When Ba3Au2Zn2As4 (P-3m1) (+1.5% uniaxial strain along [1-100]) is calculated with PBEsol, the average volume per atom is 26 Å^3/atom.